Simulation summary

| Crystal | System | Functional | Remark | Energy to release H into an interstitial site 6.6 Å into Si0.75Ge0.25, Fermi level mid-gap in Si0.75Ge0.25 [eV] | Binding energy (bound if positive) versus interstitial H at a depth of 6.6 Å in Si0.75Ge0.25, Fermi energy at the CBM of Si0.75Ge0.25 [eV] |
|---|---|---|---|---|---|
| near-interface P_Si–H complex in HfO2/SiO2/Si0.75Ge0.25(001) with Si0.75Ge0.25 strained to Si | 7.3 Å into the Si0.75Ge0.25 from interface 1, the upper (001) face of Si0.75Ge0.25 against SiO2 | HSE06 | one site in one model; the passivant doesn't stay bonded at the defect; its depth differs with its charge; not checked against measurements | 0.40 | 0.49 |